Simulation summary

| compound | symmetry | system | method | remark | result |
|---|---|---|---|---|---|
| Nb2VCN2 | I4/mmm, no. 139 | (110)-oriented surface, 8.6 Å film | r2SCAN | - | density of states within about 0.2 eV of the Fermi level 0.490 states/eV per atom |
| barium aluminum germanide BaAlGe | P-6m2, no. 187 | - | r²SCAN+rVV10 | - | density of states within about 0.4 eV of the Fermi level 0.486 states/eV per atom |
| PtNiSi2 | Pm | - | PBEsol | - | density of states within about 0.4 eV of the Fermi level 0.276 states/eV per atom |
| ordered Hf0.2Zr0.8N | R-3m, no. 166 | - | r2SCAN | - | density of states within about 0.4 eV of the Fermi level 0.312 states/eV per atom |
| SnSi3O8 | C2/m | neutral O vacancy (next to 2 Si and 1 Sn), 48-atom cell, from the pure elements | r2SCAN | - | formation energy 5.06 eV |
| ordered TiSi0.5Ge0.5 | P2/m, no. 10 | (110)-oriented surface, 9.1 Å film | r2SCAN | doubtful: it includes the strain energy of another functional's geometry | surface energy 1.31 J/m² |
| CoSn2 | I4/mcm | neutral Sn interstitial, 24-atom cell | PBE | - | largest shift of a host atom 1.548 Å |
| titanium carbide Ti2C | R-3m, no. 166 | (11-20)-oriented surface, 4.6 Å film | PBEsol | - | work function 3.31 eV |